Computed values

V_O near the amorphous-Al2O3/ZnO(11-20) interface (3-coordinated site (all Al) in amorphous Al2O3, 3.5 Å away from interface 2) was studied in HISS (remark: one site in one model; one charge is only metastable; not converged with the cell's size; the same calculation in HSE06 missed its lab check), where its defect transition level (+1/0) above E_V of ZnO equals 3.98 eV.

An In atom (bonded to 6 O; 3.86 Å from the defect) at an O vacancy holding one H (charge -1; as H on metal; the missing O was bonded to 1 In and 2 Zn; nearest metals Zn at 1.8 Å, Zn at 2.0 Å, In at 2.1 Å, In at 3.3 Å and Ga at 3.4 Å) in amorphous indium gallium zinc oxide with an atomic ratio of In:Ga:Zn = 3:1:2 was studied in HSE06 on r²SCAN geometries (remark: such values missed their lab check, which had only other elements; a learned potential made the glass; it may ionize in a larger cell; metals trap two of the electrons, and in HSE06 such forms are almost never as stable as charge +1), where its ¹¹⁵In quadrupole coupling C_Q (eQV_zz/h) equals -126 MHz.

Silver incorporated on the cadmium sublattice (Ag_Cd) in cadmium telluride (total magnetic moment 1 μB for q = 0 and 0 μB for q = -1) was studied in DD-r²SCAN, where its mass-weighted displacement ΔQ between charge states 0 and -1 equals 2.37 amu^½ Å and its ΔR_max between charge states 0 and -1 equals 0.06 Å.

adsorbed ScBr3 on Al3Sc(111) (mixed Al/Sc termination, H precoverage 10.3 nm⁻²) (supercell area of 1.16 nm²) was studied in optB88-vdW//rev-vdW-DF2 (remark: the same calculation in rev-vdW-DF2 missed its lab check on clean surfaces), where its binding energy to the surface (negative if bound) equals -2.79 eV and its adsorption energy difference from the bare surface (positive if weaker) equals 0.50 eV.

Vanadium (V, which isn't a vacancy) on Mg's site in Mg3CdTe4 (P-43m) (an ordered alloy) was studied in HSE06 (remark: this method missed its lab check on levels), where its full width at half maximum of the emission band at 300 K for electron capture at charge +1 equals 0.32 eV.

Scandium incorporated on the hafnium sublattice paired with silicon incorporated on the hafnium sublattice (Sc_Hf–Si_Hf) in hafnium oxide (#29) (charge -2, spin 1/2, about C1 symmetry, nucleus: Hf with 7 O at 2.09 to 2.23 Å, 3.32 Å from the atom with the most spin) was studied in HSE06 (remark: the electron may be partly the host's own), where its Voronoi spin population of the atom equals 0.004 electrons and its N_d↑ − N_d↓ in the atom's PAW sphere equals 0.003 electrons.

Within rev-vdW-DF2, dicobalt hexacarbonyl tert-butylacetylene adsorbed on bare Ti(0001) (coverage 0.84 per nm², intact) (remark: the program warned about an electronic state; partly dissociated, with a bond stretched by over 18%; at best metastable, as a reacted form is lower in r2SCAN+rVV10) is found to have a shortest bond length between an Co atom of the adsorbate and an Ti atom of the surface of 2.48 Å.

An In atom (bonded to 5 O; 3.18 Å from the defect) at interstitial H (charge -1; as H on metal; nearest metals In at 1.8 Å, In at 2.1 Å, Ga at 2.7 Å, Ga at 2.8 Å and In at 3.2 Å) in amorphous indium gallium zinc oxide with an atomic ratio of In:Ga:Zn = 2:3:1 was studied in HSE06 on r²SCAN geometries (remark: such values missed their lab check, which had only other elements; a learned potential made the glass; the structure isn't a minimum in HSE06; usually not the lowest form at this charge; includes a lasting rearrangement of the glass), where its ¹¹⁵In quadrupole coupling C_Q (eQV_zz/h) equals 267 MHz.

Within G0W0@ωB97X-D3(BJ)//ωB97X-D3(BJ), gaseous RhH(PF3)4 (name: hydridotetrakis(trifluorophosphine)rhodium) (remark: not checked against measurements) is found to have a binding energy of occupied level 7, counted from the highest, with levels of like energy grouped of 16.0 eV, a binding energy of occupied level 8, counted from the highest, with levels of like energy grouped of 16.4 eV, a binding energy of occupied level 9, counted from the highest, with levels of like energy grouped of 16.9 eV, a binding energy of occupied level 10, counted from the highest, with levels of like energy grouped of 17.6 eV, a binding energy of occupied level 11, counted from the highest, with levels of like energy grouped of 18.0 eV and a binding energy of occupied level 12, counted from the highest, with levels of like energy grouped of 18.8 eV.

Within r²SCAN on HSE06 geometries, Ca on Ga's site next to Li on Ga's site in wurtzite GaN (P63mc) (charge -2, spin 1/2, about Cs symmetry, nucleus: Ga with 4 N at 1.94 to 1.96 Å, 3.35 Å from the atom with the most spin) (remark: the isotropic part lacks core polarization; in a test radical the isotropic part was over 25% off the all-electron value) is found to have an A_iso(⁶⁹Ga) of -7.43 MHz and a dipolar hyperfine coupling T(⁶⁹Ga) (A∥ = A_iso + 2T) of 0.51 MHz.

A Ga atom (bonded to 5 O; to 4 O without the defect; 3.36 Å from the defect) at interstitial H (charge -1; as a hydroxyl; nearest metals Zn at 2.5 Å, In at 2.6 Å, In at 2.8 Å, In at 2.9 Å and In at 3.3 Å) in amorphous indium gallium zinc oxide with an atomic ratio of In:Ga:Zn = 10:1:1 was studied in HSE06 on r²SCAN geometries (remark: such values missed their lab check; a learned potential made the glass; it may ionize in a larger cell; metals trap two of the electrons, and in HSE06 such forms are almost never as stable as charge +1), where its C_Q(⁷¹Ga) equals -12.5 MHz.

Within ωB97M-V/C-PCM//B3LYP-D4, the aqueous cleavage of the Hf-O bond of Hf(OH)3-OZr(OH)3 (a cluster model of doped or mixed HfO2) by HF (3 additional explicit water molecules, 1 M etchant, pathway in which the metal first binds the incoming group) (remark: this method missed its lab check; the metal has fewer neighbors than in many solids, so may react far more easily than its film; the metal may hold too few waters; ωB97M-V's barriers on metals are below measured ones; forms with a further bridge, which can be much lower, were left out) is found to have an activation free energy at 25 °C (largest rise from the reactants or any earlier minimum) of 61.3 kJ mol⁻¹ and a decadic logarithm of the Eyring–Polanyi rate per bond in s⁻¹ at 25 °C with etchant at 1 mol dm⁻³ of 2.1.